Simulation summary

| crystal | space group | measured | method | ΔH$_f$ [eV/atom] |
|---|---|---|---|---|
| ZnCr$_2$Ge | Fm$\bar{3}$m | - | DFT (r2SCAN) | -0.02 |
| Ga$_2$SiTe$_5$ | Cc | - | r²SCAN+rVV10 | -0.26 |
| CuBiSb2 | P4/nmm | - | r²SCAN+rVV10 | 0.18 |
| NiVSi$_2$ | Pnnm | - | DFT (r2SCAN) | -0.47 |
| La8Fe4Ti4SiAs3N12 | Pm | - | DFT (r2SCAN) | -1.45 |
| α-magnesium sulfate | - | formation enthalpy = -1284.9 kJ/mol (298 K) | r²SCAN+rVV10 | -2.18 |
| Cu3ZnBeO5 | P42mc | - | hybrid DFT (HSE06) | -1.26 |
| AlTi3N5 | P3m1 | - | DFT (r2SCAN) | -1.62 |